First-principles data

The etch reaction InF3(s) + Hdmae(g) → InF2(dmae)(g) + HF(g) (dmae = 2-dimethylaminoethoxide) of InF3 bulk (R-3c) was studied in RPBE//r2SCAN+rVV10 (remark: only r2SCAN+rVV10 has a lab check's verdict), where its ΔE_rxn per atom removed (overall reaction) equals 1.45 eV.
Within HSE06 ΔSCF on r2SCAN geometries, a Ga atom (with a share of the trapped electrons; neighbours O at 1.88 and 1.90 Å; H at 1.79 Å; nearest metal Zn at 2.32 Å; 1.4 Å from the defect) at an O vacancy holding one H (charge -1; as H on metal; the missing O was bonded to 2 Ga and 1 Zn; nearest metals Ga at 1.4 Å, Zn at 1.8 Å, Ga at 2.2 Å, Ga at 3.1 Å and Ga at 3.2 Å) in amorphous Ga-Zn oxide (Ga:Zn = 2:1) (remark: not checked against measurements; a learned potential made the glass; metals trap two of the electrons; without the cell's charged background, about 0.2 eV higher per unit of positive charge) is found to have a Ga 2p core-level shift (CLS) from the mean Ga binding energy in the pristine film of -0.19 eV.
Within BEEF-vdW on rev-vdW-DF2 geometries, an ordered monolayer of the alcohol C10H5F17O (R-OH → RO* + ½ H2, R = 1H,1H,2H,2H-perfluorodecyl) on bare Ag(111) surface (molecular coverage 2.32 nm⁻², 1 per periodic cell) (remark: not checked against measurements) is found to have a ΔE_rxn per molecule (vs uncoated surface + gas, negative if favourable) of -0.35 eV and a Φ_bare of 4.63 eV.
Within transition-state theory on PBEsol, a single adatom of Co on the Cu(100) substrate capped with one pseudomorphic Pd layer (remark: not checked against measurements; the adatom is partly embedded, or the surface buckles under it; probably depends on the cell's size; the added element's arrangement is assumed; the prefactor is assumed, and may be tenfold off) is found to have a per-path rate constant for hopping in the lowest-barrier direction at 25 °C of 180 s⁻¹, a per-path rate constant for hopping in the lowest-barrier direction at 100 °C of 30000 s⁻¹, a per-path rate constant for hopping in the lowest-barrier direction at 250 °C of 1.1e+07 s⁻¹ and a per-path rate constant for hopping in the lowest-barrier direction at 400 °C of 3e+08 s⁻¹.